First-principles data

Task: estimate the PBE0@PBE result for a sheet of InTe.
Answer: CBM depth below vacuum 3.23 eV

Q: What does PBEsol give for a sheet of GaSe (+1.6% uniaxial strain along a shortest lattice vector)?
A: The CBM depth below vacuum is 3.89 eV.